Simulation summary

Compound  Space group  Theory  Result
tetragonal VNb2  I4/mmm  DFT (LDA)  elastic stiffness coefficient c13 154.5 GPa; elastic stiffness coefficient c33 269.7 GPa; elastic stiffness coefficient c44 4.64 GPa; polycrystalline Poisson's ratio ν (Hill average) 0.463
Be2CdHgSe4  I-4  DFT (PBEsol)  elastic stiffness coefficient c13 50.78 GPa; elastic stiffness coefficient c33 80.39 GPa; elastic stiffness coefficient c44 37.29 GPa; polycrystalline Poisson's ratio ν (Hill average) 0.304; aggregate compressional wave velocity VP 4.076 km s⁻¹; polycrystalline transverse sound velocity 2.162 km s⁻¹
InAl3Te4  P63mc  HSE06+D3(BJ)  elastic stiffness coefficient c13 12.37 GPa; elastic stiffness coefficient c33 43.33 GPa; elastic stiffness coefficient c44 13.19 GPa; polycrystalline Poisson's ratio ν (Hill average) 0.238
SrIr2O6  P-31m  DFT (PBEsol)  elastic stiffness coefficient c13 55.75 GPa; elastic stiffness coefficient c33 84.89 GPa; elastic stiffness coefficient c44 35.12 GPa; largest local magnetic moment (spin contribution) 0.065 Bohr magnetons; polycrystalline Poisson's ratio ν (Hill average) 0.337; aggregate compressional wave velocity VP 4.340 km s⁻¹